{"compound": "SrAg2S2", "space_group": "P-3m1, no. 164", "system": "n-type carriers", "method": "HSE06+SOC", "maximum PF/τ at 300 K [×10¹⁰ W/(m K² s)]": 1.8, "maximum PF/τ at 600 K [×10¹⁰ W/(m K² s)]": 5.0, "maximum PF/τ at 900 K [×10¹⁰ W/(m K² s)]": 9.0}
{"compound": "scheelite-type barium tungsten oxide", "space_group": "I4_1/a, no. 88", "system": "hole-type charge carriers", "method": "r2SCAN+SOC", "remark": "The holes are so heavy that they may hop rather than move in bands, which the calculation assumes", "maximum PF/τ at 300 K [×10¹⁰ W/(m K² s)]": 16, "maximum PF/τ at 600 K [×10¹⁰ W/(m K² s)]": 20, "maximum PF/τ at 900 K [×10¹⁰ W/(m K² s)]": 19}
{"compound": "LaIrO3", "space_group": "Pnma, no. 62", "system": "n-type carriers", "method": "r2SCAN+SOC", "remark": "The undoped crystal's own electrons and holes change the coefficient by 10 μV/K or more up to 10¹⁹ per cm³ at 900 K, and the second set's often at heavier doping and lower temperature too. Those values hang on the gap, and on giving electrons and holes the same relaxation time. r2SCAN usually makes a gap too narrow. HSE06 gives these bands a gap of 2.16 eV", "maximum PF/τ at 300 K [×10¹⁰ W/(m K² s)]": 19, "maximum PF/τ at 600 K [×10¹⁰ W/(m K² s)]": 51, "maximum PF/τ at 900 K [×10¹⁰ W/(m K² s)]": 76}
{"compound": "Cu2GeSe3 (copper germanium selenide)", "space_group": "Cc, no. 9", "system": "n-type carriers", "method": "HSE06+SOC", "maximum power factor divided by relaxation time at 300 K with a Seebeck coefficient magnitude of at least 100 μV/K [×10¹⁰ W/(m K² s)]": 0.97, "maximum power factor divided by relaxation time at 600 K with a Seebeck coefficient magnitude of at least 100 μV/K [×10¹⁰ W/(m K² s)]": 16}